First-principles data

Task: estimate the rev-vdW-DF2//r2SCAN+rVV10 result for atomic N adsorbed on Si(111), with one H on each top Si atom (coverage 0.87 per nm², reacted: NH (with H from the surface, on Si)) (remark: not checked against measurements; other products may be lower).
Answer: reactive adsorption energy from the gas (negative if exothermic) -4.31 eV

Q: What does r2SCAN ΔSCF on r2SCAN+rVV10 geometries give for a C atom (bonded to 3 H and C; C-C 1.53 Å; 0.6 Å above the adsorbate-free surface's top heavy atom) of intact adsorbed GaEt3 on clean amorphous InGaZnO4 surface (at a coverage of 0.86/nm²) (remark: its lab check passed, but had no case like this; one small patch, and a learned potential made the glass; partly dissociated, with a bond stretched by over 18%; at best metastable, as a reacted form is lower)?
A: The core-level C 1s binding energy (from the vacuum level of the adsorbate-free surface, calibrated to one measured line) is 290.01 eV.

Q: What does DFT-r2SCAN give for the (32-51) TB in hcp-Ru?
A: The shortest Ru-Ru distance is 2.29 Å.

Task: estimate the harmonic transition-state theory on RPBE//rev-vdW-DF2 result for the elementary step BHN(C(CH3)(NCH3))(CH3)* → BH* + Me-amd* on the (111) surface of nickel (Me-amd: N,N'-dimethylacetamidinate).
Answer: log10 of the forward rate constant in s⁻¹ (200 °C) 1.7, log10 of the forward rate constant in s⁻¹ (300 °C) 3.7, log10 of the forward rate constant in s⁻¹ (400 °C) 5.1 and log10 of the backward rate constant in s⁻¹ (300 °C, per site at unit coverages) 9.7

Q: What does scalar-relativistic Hartree-Fock give for a pair of neutral H and In atoms in vacuum (lowest electronic state found, head-on collision, vs. center-of-mass energy) (remark: not checked against measurements)?
A: The distance of closest approach (at 1 eV) is 1.297 Å, the distance of closest approach (at 3 eV) is 1.192 Å, the distance of closest approach (at 10 eV) is 0.995 Å, the distance of closest approach (at 30 eV) is 0.759 Å, the distance of closest approach (at 100 eV) is 0.523 Å and the distance of closest approach (at 300 eV) is 0.3529 Å.

Q: What does DFT-r2SCAN give for a Ta atom occupying a Si lattice site in 4H-SiC (lowest formation energy configuration for each q) (remark: not checked against measurements)?
A: The relaxation volume (charge +1, Fermi level at the valence band top) is 7.3 Å³, the relaxation volume (charge +1, Fermi level at the conduction band bottom) is 7.7 Å³, the slope of the formation energy with tensile biaxial strain in the (001) plane (charge +1, Fermi level at the valence band top) is -265 meV/% and the slope of the formation energy with tensile strain under uniaxial stress along [100] (charge +1, Fermi level at the valence band top) is -106 meV/%.

Q: What does r2SCAN+rVV10 give for the reaction HfCl4 → HfCl3* + Cl* on Cu (100), bare (slab cell with a surface area of 1.01 nm²) (remark: not checked against measurements)?
A: The reaction energy (from the separated reactants to the adsorbed products) is -1.44 eV.

Task: estimate the DFT-HSE06 result for a Li atom occupying a Zn lattice site complexed with a vacant Zn site in B4 ZnO (charge -2, spin 1/2, about C1 symmetry, nucleus: O with 2 Zn at 1.97 Å and 1 Li at 1.98 Å, with the most spin).
Answer: net p spin on the atom (in its PAW sphere) 0.714 electrons

Q: What does DD-r2SCAN give for a Ge atom occupying a N lattice site in w-AlN (total magnetic moment 1 μB for q = 0 and 0 μB for q = -1) (remark: such values missed their lab check)?
A: The emission width at 0 K (electron capture at charge 0) is 0.50 eV and the emission width at 0 K (hole capture at charge -1) is 0.49 eV.

Q: What does harmonic transition-state theory on rev-vdW-DF2 give for the reaction SiH3SiH2* → SiH3* + SiH2* on Mo/Si-terminated tetragonal MoSi2(110) (remark: this method missed its lab check on barriers; an adsorbate has partly split)?
A: The log10 of the forward rate constant in s⁻¹ (200 °C) is 7.4, the log10 of the forward rate constant in s⁻¹ (300 °C) is 8.4 and the log10 of the forward rate constant in s⁻¹ (400 °C) is 9.0.

Q: What does r2SCAN ΔSCF on r2SCAN+rVV10 geometries give for a surface Ti atom (bonded to 5 N, and to O of the adsorbate; level with the adsorbate-free surface's top heavy atom; one of 3 alike) beside reacted MeSO3H (split into CH3O2S (on Ti) and OH (on Ti)) on bare, unpassivated (100) TiN (at a coverage of 0.86/nm²) (remark: its lab check passed, but had no case like this; its calibration, in a metal, may not carry over; other products may be lower)?
A: The core-level Ti 2p3/2 binding energy (from the Fermi level, calibrated to one measured line) is 455.16 eV.

Q: What does DFT (LDA) give for 2L-ZrSe2 (antiparallel, AbC AcB → AbC BaC sliding) (under a normal load of 2 GPa, stacking sequence read from the bottom, uppercase = anion) (remark: not checked against measurements; rough, as the gap is nearly or fully closed)?
A: The energy of a shear domain wall (Frenkel-Kontorova model) is 0.840 eV/nm, the energy of a tensile domain wall (Frenkel-Kontorova model) is 1.321 eV/nm and the width of a tensile domain wall (Frenkel-Kontorova model) is 5.07 nm.

Q: What does DFT-PBEsol give for the band of the antisymmetric deformation of CH3 bonded to N (12 modes per cell) at the reacting site after the step N-H* + Hf(NMe2)4 → N-Hf(NMe2)3* + HNMe2 on β-Si3N4(0001) surface terminated with 6.0 NH2 and 6.0 NH per nm² (A_cell = 1.5 nm²) (remark: not checked against measurements; the product may have lower forms; rough, from few k-points)?
A: The infrared intensity (per cell, summed over both in-plane directions) is 100 km/mol.

Task: estimate the DFT-PBEsol result for wurtzite GaN with Be on 16.7% of the cation sites and Si on 16.7% of the cation sites (stress-free, one quasi-random Ga32Be8Si8N48 cell) (remark: not checked against measurements).
Answer: electromechanical coupling kt² 1.1 %

Q: What does HSE06 on r2SCAN+rVV10 geometries give for wurtzite GaN alloyed with In at 8.33% of the cation sites ((0001) film, in-plane biaxial strain -2%, a single quasi-random Ga44In4N48 configuration) (remark: this method missed its lab check)?
A: The calculated band gap (counting any defect levels) is 3.00 eV.

Task: estimate the DFT-r2SCAN result for wurtzite GaN alloyed with In at 50% of the cation sites (zero external stress, random alloy modelled by one Ga24In24N48 SQS) (remark: the same calculation in HSE06 missed its lab check).
Answer: calculated band gap (counting any defect levels) 0.90 eV